{"formula": "sulvanite-type Cu3TaS4", "sg": "P-43m", "xc": "r²SCAN", "hole density-of-states effective mass [mₑ]": 2.292, "energy separation to the next band at the valence band maximum [eV]": 0.00}
{"formula": "Cr4NbN5", "sg": "P-6m2", "xc": "HSE", "calculated smallest valence-to-conduction band separation at the same k-point [eV]": 0.69}
{"formula": "Pa5AlSb3", "sg": "P63/mcm", "xc": "r2SCAN+rVV10", "ΔHf [eV/atom]": -0.47}
{"formula": "BaIrH3", "sg": "I4/mcm", "xc": "a learned potential, harmonic, on a structure that the potential relaxed and DFT didn't", "lowest Γ-point optical phonon frequency from a machine-learned potential (negative if imaginary) [cm⁻¹]": 84, "highest zone-centre mode wavenumber from an ML force field neglecting LO/TO splitting [cm⁻¹]": 1858, "MLIP-predicted frequency of the softest cell-doubling mode (negative for an unstable mode) [cm⁻¹]": 15, "largest imaginary phonon frequency from a machine-learning potential (given as negative, 0 if none) [cm⁻¹]": -19, "MLIP maximum phonon frequency [cm⁻¹]": 1860}